When MgNi4O8 (space group R-3m, #166) is calculated with r2SCAN+U, the rms displacement along one axis at 0 K (Mg) is 0.049 Å, the rms displacement along one axis at 0 K (Ni) is 0.034 Å and the rms displacement along one axis at 0 K (O) is 0.049 Å. We ran r²SCAN on IrAs3 (space group Im-3, #204) and found that its rms displacement along one axis at 0 K (Ir) is 0.025 Å and its rms displacement along one axis at 0 K (As) is 0.035 Å. When Sr2Hf3O8 (space group C2/m, #12) is calculated with r²SCAN, the rms displacement along one axis at 0 K (Sr) is 0.039 Å, the rms displacement along one axis at 0 K (Hf) is 0.029 Å and the rms displacement along one axis at 0 K (O) is 0.055 Å. When FeAl6 (space group Cmcm, #63) is calculated with r²SCAN, the rms displacement along one axis at 0 K (Fe) is 0.038 Å and the rms displacement along one axis at 0 K (Al) is 0.054 Å. When LaYRu4P4 (space group P4/mmm, #123) is calculated with r²SCAN, the rms displacement along one axis at 0 K (La) is 0.037 Å, the rms displacement along one axis at 0 K (Y) is 0.039 Å, the rms displacement along one axis at 0 K (Ru) is 0.033 Å and the rms displacement along one axis at 0 K (P) is 0.045 Å. We ran r²SCAN on V3Se4 (space group C2/m) and found that its rms displacement along one axis at 0 K (V) is 0.044 Å and its rms displacement along one axis at 0 K (Se) is 0.039 Å. When Ag2SnF7 (space group C2/c, #15) is calculated with r²SCAN, the rms displacement along one axis at 0 K (Ag) is 0.044 Å, the rms displacement along one axis at 0 K (Sn) is 0.035 Å and the rms displacement along one axis at 0 K (F) is 0.069 Å. When scheelite-type NaIO4 (space group I41/a) is calculated with r²SCAN, the rms displacement along one axis at 0 K (Na) is 0.074 Å, the rms displacement along one axis at 0 K (I) is 0.038 Å and the rms displacement along one axis at 0 K (O) is 0.065 Å. When NaCrSeS (space group R3m) is calculated with r²SCAN, the rms displacement along one axis at 0 K (Na) is 0.069 Å, the rms displacement along one axis at 0 K (Cr) is 0.042 Å, the rms displacement along one axis at 0 K (Se) is 0.040 Å and the rms displacement along one axis at 0 K (S) is 0.050 Å. When Cu3GeO2(PO4)2 (space group P21/m, #11) is calculated with r²SCAN, the rms displacement along one axis at 0 K (Cu) is 0.044 Å, the rms displacement along one axis at 0 K (Ge) is 0.035 Å, the rms displacement along one axis at 0 K (P) is 0.039 Å and the rms displacement along one axis at 0 K (O) is 0.059 Å. We ran r²SCAN on Sn2ClF3 (space group P213, #198) and found that its rms displacement along one axis at 0 K (Sn) is 0.047 Å, its rms displacement along one axis at 0 K (Cl) is 0.073 Å and its rms displacement along one axis at 0 K (F) is 0.070 Å. When α-ThCl4 is calculated with r2SCAN+rVV10, the rms displacement along one axis at 0 K (Th) is 0.033 Å and the rms displacement along one axis at 0 K (Cl) is 0.058 Å. We ran r²SCAN on SrRh2As2 (space group I4/mmm) and found that its rms displacement along one axis at 0 K (Sr) is 0.046 Å, its rms displacement along one axis at 0 K (Rh) is 0.038 Å and its rms displacement along one axis at 0 K (As) is 0.042 Å. We ran r²SCAN on Ca3WO6 (space group R-3) and found that its rms displacement along one axis at 0 K (Ca) is 0.045 Å, its rms displacement along one axis at 0 K (W) is 0.028 Å and its rms displacement along one axis at 0 K (O) is 0.056 Å. When layered perovskite K2MgF4 is calculated with r²SCAN, the rms displacement along one axis at 0 K (K) is 0.058 Å, the rms displacement along one axis at 0 K (Mg) is 0.049 Å and the rms displacement along one axis at 0 K (F) is 0.066 Å. We ran r²SCAN on Be2SeS (space group I-42d) and found that its rms displacement along one axis at 0 K (Be) is 0.066 Å, its rms displacement along one axis at 0 K (Se) is 0.038 Å and its rms displacement along one axis at 0 K (S) is 0.046 Å. We ran r²SCAN on BaSi6ON8 (space group Imm2) and found that its rms displacement along one axis at 0 K (Ba) is 0.042 Å, its rms displacement along one axis at 0 K (Si) is 0.038 Å, its rms displacement along one axis at 0 K (O) is 0.056 Å and its rms displacement along one axis at 0 K (N) is 0.051 Å. When Sn3W(PO4)6 (space group R3) is calculated with r²SCAN, the rms displacement along one axis at 0 K (Sn) is 0.031 Å, the rms displacement along one axis at 0 K (W) is 0.027 Å, the rms displacement along one axis at 0 K (P) is 0.039 Å and the rms displacement along one axis at 0 K (O) is 0.061 Å. We ran r2SCAN+U on BaFe2(PO4)2 (space group P1) and found that its rms displacement along one axis at 0 K (Ba) is 0.040 Å, its rms displacement along one axis at 0 K (Fe) is 0.043 Å, its rms displacement along one axis at 0 K (P) is 0.040 Å and its rms displacement along one axis at 0 K (O) is 0.058 Å. When 1T-CrSe2 is calculated with r2SCAN+rVV10, the rms displacement along one axis at 0 K (Cr) is 0.049 Å and the rms displacement along one axis at 0 K (Se) is 0.044 Å. When Sr3Mn2O6 (space group R-3c, #167) is calculated with r2SCAN+U, the rms displacement along one axis at 0 K (Sr) is 0.038 Å, the rms displacement along one axis at 0 K (Mn) is 0.039 Å and the rms displacement along one axis at 0 K (O) is 0.056 Å. We ran r²SCAN on Li3SrMnN3 (space group R-3) and found that its rms displacement along one axis at 0 K (Li) is 0.080 Å, its rms displacement along one axis at 0 K (Sr) is 0.040 Å, its rms displacement along one axis at 0 K (Mn) is 0.037 Å and its rms displacement along one axis at 0 K (N) is 0.058 Å. When inverse trirutile V2WO6 is calculated with r2SCAN+U, the rms displacement along one axis at 0 K (V) is 0.038 Å, the rms displacement along one axis at 0 K (W) is 0.027 Å and the rms displacement along one axis at 0 K (O) is 0.054 Å. When HgCd3S4 (space group P-43m) is calculated with r2SCAN+rVV10, the rms displacement along one axis at 0 K (Hg) is 0.047 Å, the rms displacement along one axis at 0 K (Cd) is 0.048 Å and the rms displacement along one axis at 0 K (S) is 0.054 Å. When Ba3YInS6 (space group R-3c, #167) is calculated with r2SCAN+rVV10, the rms displacement along one axis at 0 K (Ba) is 0.039 Å, the rms displacement along one axis at 0 K (Y) is 0.040 Å, the rms displacement along one axis at 0 K (In) is 0.038 Å and the rms displacement along one axis at 0 K (S) is 0.054 Å. We ran r²SCAN on orthorhombic MoGe2 and found that its rms displacement along one axis at 0 K (Mo) is 0.030 Å and its rms displacement along one axis at 0 K (Ge) is 0.036 Å. When Rb4CuSi2O7 (space group P-1, #2) is calculated with r²SCAN, the rms displacement along one axis at 0 K (Rb) is 0.052 Å, the rms displacement along one axis at 0 K (Cu) is 0.045 Å, the rms displacement along one axis at 0 K (Si) is 0.046 Å and the rms displacement along one axis at 0 K (O) is 0.066 Å. We ran r²SCAN on In3S4 (space group Fd-3m, #227) and found that its rms displacement along one axis at 0 K (In) is 0.045 Å and its rms displacement along one axis at 0 K (S) is 0.057 Å. When BaMn(SeO4)2 (space group R-3, #148) is calculated with r2SCAN+U, the rms displacement along one axis at 0 K (Ba) is 0.042 Å, the rms displacement along one axis at 0 K (Mn) is 0.046 Å, the rms displacement along one axis at 0 K (Se) is 0.038 Å and the rms displacement along one axis at 0 K (O) is 0.065 Å. When Cu2Mg11O13 (space group C2/m, #12) is calculated with r²SCAN, the rms displacement along one axis at 0 K (Cu) is 0.039 Å, the rms displacement along one axis at 0 K (Mg) is 0.047 Å and the rms displacement along one axis at 0 K (O) is 0.052 Å. When DyZnPO (space group R-3m, #166) is calculated with r²SCAN, the rms displacement along one axis at 0 K (Dy) is 0.031 Å, the rms displacement along one axis at 0 K (Zn) is 0.046 Å, the rms displacement along one axis at 0 K (P) is 0.047 Å and the rms displacement along one axis at 0 K (O) is 0.055 Å. We ran r²SCAN on CuAlHfS4 (space group Imma, #74) and found that its rms displacement along one axis at 0 K (Cu) is 0.050 Å, its rms displacement along one axis at 0 K (Al) is 0.055 Å, its rms displacement along one axis at 0 K (Hf) is 0.035 Å and its rms displacement along one axis at 0 K (S) is 0.048 Å.